Task: estimate the DFT (LDA) result for AlCuNiNb (space group F-43m).
Answer: lowest optical phonon at the zone centre (negative if imaginary) 142.0 cm⁻¹

Task: estimate the DFT-PBEsol result for ordered Mg0.5Hg0.5S (space group R-3m) (biaxially strained by +1% in the (0001) plane).
Answer: lowest optical phonon at the zone centre (negative if imaginary) 83.12 cm⁻¹, mean electronic relative permittivity 5.939, long-wavelength refractive index (mean over directions) 2.437 and birefringence (extraordinary less ordinary index) 0.892

Q: What does DFT-r2SCAN give for Zn4MgS4Te (space group R3m)?
A: The lowest optical phonon at the zone centre (negative if imaginary) is 39.11 cm⁻¹.

Q: What does MACE-MPA-0 (machine-learned potential) give for Mn2Fe4Al3In3 (space group I4/mmm) (remark: doubtful: it relaxed to a cell whose proportions differ from the given one's by over 8%)?
A: The lowest optical phonon at the zone centre (negative if imaginary) is -63.39 cm⁻¹.

Q: What does DFT-PBEsol give for Mo4CoNb (space group Cmm2) (biaxially strained by +0.8% in the (001) plane)?
A: The lowest optical phonon at the zone centre (negative if imaginary) is -56.54 cm⁻¹.

Q: What does GFN1-xTB (tight binding) give for δ′-Ti2N (space group I41/amd) (+2% biaxial strain in the (001) plane)?
A: The lowest optical phonon at the zone centre (negative if imaginary) is 182.7 cm⁻¹.

Q: What does DFT-r2SCAN give for CuMoTi (space group P4/nmm)?
A: The lowest optical phonon at the zone centre (negative if imaginary) is 119.8 cm⁻¹.

Task: estimate the DFT-PBEsol result for AgLiTe (space group Cmme).
Answer: lowest optical phonon at the zone centre (negative if imaginary) -28.58 cm⁻¹, mean electronic relative permittivity 6.568 and long-wavelength refractive index (mean over directions) 2.563

Task: estimate the DFT-r2SCAN result for HfAg2Cl6 (space group R-3).
Answer: lowest optical phonon at the zone centre (negative if imaginary) 30.45 cm⁻¹, mean electronic relative permittivity 3.652, long-wavelength refractive index (mean over directions) 1.911 and birefringence (extraordinary less ordinary index) 0.022

Task: estimate the DFT (LDA) result for NiSrSeO6 (space group P312).
Answer: lowest optical phonon at the zone centre (negative if imaginary) 132.1 cm⁻¹

Q: What does DFT-HSE06 give for Ca2BaO3 (space group Immm) (using the BaSr2O3 cell parameters)?
A: The lowest optical phonon at the zone centre (negative if imaginary) is -147.1 cm⁻¹.

Task: estimate the rVV10 result for HfS3 (space group P2_1/m) (+1% uniaxial strain parallel to [100]).
Answer: lowest optical phonon at the zone centre (negative if imaginary) 66.54 cm⁻¹

Q: What does DFT (LDA) give for stannite ZnCu2GeSe4 (space group I-42m) (-1.2% uniaxial strain parallel to [100])?
A: The lowest optical phonon at the zone centre (negative if imaginary) is 60.75 cm⁻¹.

Task: estimate the rVV10 result for TiSn2S3Se3 (space group P3m1) (under 0.5 GPa pressure).
Answer: lowest optical phonon at the zone centre (negative if imaginary) 17.99 cm⁻¹

Task: estimate the DFT-r2SCAN result for Ag2Cu2Co (space group P3m1) (under 16 GPa pressure).
Answer: lowest optical phonon at the zone centre (negative if imaginary) 103.5 cm⁻¹

Q: What does DFT-PBEsol give for CdBeSe2 (space group Cm) (biaxially strained by -2.25% in the (010) plane)?
A: The lowest optical phonon at the zone centre (negative if imaginary) is 35.78 cm⁻¹, the mean electronic relative permittivity is 7.003 and the long-wavelength refractive index (mean over directions) is 2.646.

Q: What does DFT-PBEsol give for Cu2BaO2 (space group I4_1/amd)?
A: The lowest optical phonon at the zone centre (negative if imaginary) is 46.04 cm⁻¹.

Q: What does DFT-PBEsol give for SnRh2Li (space group Fm-3m)?
A: The lowest optical phonon at the zone centre (negative if imaginary) is 182.6 cm⁻¹.

Task: estimate the MACE-MPA-0 (machine-learned potential) result for Ag5Ti (space group P4/mmm).
Answer: lowest optical phonon at the zone centre (negative if imaginary) 51.79 cm⁻¹

Q: What does DFT-PBEsol give for Nb2Pd (space group Fmmm) (+1% biaxial strain in the (100) plane)?
A: The lowest optical phonon at the zone centre (negative if imaginary) is 76.33 cm⁻¹.

Task: estimate the DFT-HSE06 result for Ta2Se3 (space group P2_1/m) (biaxially strained by -3% in the (010) plane).
Answer: lowest optical phonon at the zone centre (negative if imaginary) 79.01 cm⁻¹

Task: estimate the DFT-r2SCAN result for Au2Pt (space group C2/m).
Answer: lowest optical phonon at the zone centre (negative if imaginary) 72.62 cm⁻¹

Q: What does DFT-HSE06 give for AlMn3Cr2 (space group P4/mmm) (under 20 GPa pressure)?
A: The lowest optical phonon at the zone centre (negative if imaginary) is 177.5 cm⁻¹.

Task: estimate the PET-MAD-S 1.6 (machine-learned potential) result for A15 SnMo3 (biaxially strained by -1.6% in the (110) plane).
Answer: lowest optical phonon at the zone centre (negative if imaginary) 107.4 cm⁻¹